DFT results

## ordered Sn<sub>0.125</sub>Ge<sub>0.125</sub>Si<sub>0.75</sub> [P3m1]
LDA results
calculated occupied-unoccupied gap: 0.000 eV

## Ga7N4P3 [Cm], As substituting for N (site 2 of 4), 1 in 12
HSE12s results
calculated occupied-unoccupied gap: 0.000 eV

## Ni<sub>2</sub>Pd<sub>2</sub>TiZr<sub>2</sub>As<sub>4</sub> [P1], Ni<sub>i</sub><sup>0</sup> center, 33-atom cell
r2SCAN results
calculated occupied-unoccupied gap: 0.000 eV

## HgZn7S4Te4 [P3m1]
PBEsol+D3(BJ) results
calculated occupied-unoccupied gap: 0.000 eV

## α-PbO<sub>2</sub> [Pbcn], Cr<sub>Pb</sub> center, 1 in 8
MS-B86bl results
calculated occupied-unoccupied gap: 0.000 eV

## rock-salt PbSe [Fm-3m], Na substituting for Pb, 12.5% Na
PBEsol results
calculated occupied-unoccupied gap: 0.000 eV

## WMoS3Se [P-1], Sb substituting for Mo, 1 in 4
LDA results
calculated occupied-unoccupied gap: 0.000 eV

## HgAg<sub>2</sub>GeSTe<sub>3</sub> [Cm], As<sub>S</sub> center, 1 in 4
PBEsol results
calculated occupied-unoccupied gap: 0.000 eV

## ordered Cs<sub>1.5</sub>Rb<sub>0.5</sub>HgSn [Pm], Ba<sub>Rb</sub> center, 1 in 4
PBEsol results
calculated occupied-unoccupied gap: 0.000 eV

## SrCaGe [F-43m], Lu substituting for Ca, 1 in 8
HSE06 results
calculated occupied-unoccupied gap: 0.000 eV

## BeZn4Te5 [R3m], Ga substituting for Zn (site 3 of 4), 1 in 16
HSE06 results
calculated occupied-unoccupied gap: 0.000 eV

## Bi<sub>2</sub>Ge<sub>3</sub>O<sub>9</sub> [P6<sub>3</sub>/m], B<sub>Ge</sub> center, 1 in 6
DD-r2SCANH results
calculated occupied-unoccupied gap: 3.576 eV
total spin moment per cell: 1 μB
maximum spin magnetic moment on a single atom: 0.410 μB

## VMo<sub>3</sub>Te<sub>8</sub> [P-6m2], neutral vanadium on the tellurium site (site 1 of 4), 36-atom cell
r2SCAN+rVV10 results
calculated occupied-unoccupied gap: 0.000 eV

## SnGe3 [C2/m], neutral Sn-on-Ge antisite (site 6 of 6), 32-atom cell
optB88-vdW results
calculated occupied-unoccupied gap: 0.000 eV

## AuAcAsH [P3m1], Au<sub>i</sub><sup>0</sup> center, 32-atom cell
HSE06 results
calculated occupied-unoccupied gap: 0.000 eV

## Hg<sub>3</sub>Cd<sub>3</sub>S<sub>2</sub>Te<sub>4</sub> [Pm]
PBEsol+D3(BJ) results
calculated occupied-unoccupied gap: 0.000 eV

## IrBaNaH<sub>6</sub> [F-43m], Ni<sub>Ir</sub> center, 1 in 4
HSE06 results
calculated occupied-unoccupied gap: 0.000 eV

## α-SrSiO<sub>3</sub>, Sb<sub>Si</sub> center (site 2 of 2), 1 in 6
DD-RSH-CAM results
calculated occupied-unoccupied gap: 4.659 eV
total spin moment per cell: 1 μB
maximum spin magnetic moment on a single atom: 0.329 μB

## CdSe [Fm-3m], Li substituting for Cd, 12.5% Li
HSE06 results
calculated occupied-unoccupied gap: 0.000 eV

## Al<sub>2</sub>Ga<sub>3</sub>CuO<sub>8</sub> [Imm2], S<sub>O</sub> center (next to 2 Al and 2 Ga), 1 in 16
vdW-DF-cx results
calculated occupied-unoccupied gap: 0.000 eV

## NaAsS<sub>2</sub> [Cc], Cl<sub>S</sub> center (4-fold site), 1 in 16
MGGAC results
calculated occupied-unoccupied gap: 0.868 eV

## K2CuVS4 [Fddd], P substituting for S, 1 in 16
PBEsol results
calculated occupied-unoccupied gap: 0.215 eV

## ordered GaAs<sub>0.8</sub>Sb<sub>0.2</sub> [I-4]
LDA results
calculated occupied-unoccupied gap: 0.170 eV

## Al7P2As3Sb2 [R3m], neutral As vacancy (site 3 of 3), 56-atom cell
DSH results
calculated occupied-unoccupied gap: 0.000 eV

## ordered Sn<sub>0.4375</sub>Si<sub>0.5625</sub> [Cm]
r2SCAN+rVV10 results
calculated occupied-unoccupied gap: 0.000 eV

## ordered InAs<sub>0.875</sub>Sb<sub>0.125</sub> [I-42m]
r2SCAN+rVV10+SOC results
calculated occupied-unoccupied gap: 0.000 eV

## NbZnLaBaO<sub>6</sub> [P1], Vac<sub>O</sub><sup>0</sup> center (site 1 of 6), 40-atom cell
r2SCAN+rVV10 results
calculated occupied-unoccupied gap: 1.754 eV

## Sr<sub>2</sub>OI<sub>2</sub> [Ibam], Te<sub>I</sub> center, 1 in 12
CAM-B3LYP results
calculated occupied-unoccupied gap: 4.234 eV
total spin moment per cell: 1 μB
maximum spin magnetic moment on a single atom: 0.647 μB

## Bi<sub>8</sub>Se<sub>3</sub> [C2/m], P<sub>Se</sub> center (6-fold site), 1 in 9
rVV10 results
calculated occupied-unoccupied gap: 0.000 eV

## Ba2GaNbO6 [P4/mmm], F substituting for O (next to 1 Ga and 1 Nb), 1 in 24
LC-ωPBE results
calculated occupied-unoccupied gap: 0.000 eV

## MgSiO<sub>3</sub> post-perovskite, Rh<sub>Mg</sub> center, 1 in 12
r2SCAN+rVV10 results
calculated occupied-unoccupied gap: 1.240 eV

## SiP<sub>2</sub>O<sub>7</sub> [P2<sub>1</sub>/c], In<sub>Si</sub> center, 1 in 4
HSE12s results
remark: doubtful: the k-points may have missed a band edge, or a crossing of bands
calculated occupied-unoccupied gap: 0.036 eV